{"formula": "V4AuSiC2", "sg": "P-6m2", "case": "(11-20) surface, 5.8 Å film", "xc": "DFT-r2SCAN", "work function [eV]": 4.1}
{"formula": "cubic MgZrPtAg", "sg": "#216", "case": "(110) facet, 7.0 Å film", "xc": "DFT-r2SCAN", "work function [eV]": 4.0}
{"formula": "Sr2CuGe2", "case": "(010)-cut slab, about 9 Å thick (on the ordered crystal's own axes)", "xc": "DFT-PBEsol", "work function [eV]": 2.9}
{"formula": "monoclinic Co2Hf3Ge4", "sg": "#12", "case": "(010) facet, 4.0 Å film", "xc": "DFT (LDA)", "work function [eV]": 4.6}
{"formula": "rhombohedral Nb7Ir6", "sg": "#166", "case": "(10-11) facet, 8.9 Å film", "xc": "v2-sregTM", "work function [eV]": 4.5}
{"formula": "TaMo", "sg": "P4/nmm", "case": "(100) surface, 4.8 Å film", "xc": "DFT-HSE06", "work function [eV]": 3.7}
{"formula": "tetragonal Y2Sc3", "sg": "#139", "case": "(110) facet, 7.1 Å film", "xc": "DFT-r2SCAN", "work function [eV]": 2.9}
{"formula": "NbCo3", "case": "(0001)-cut slab, about 14 Å thick", "xc": "HSEsol", "remark": "doubtful", "work function [eV]": 4.7}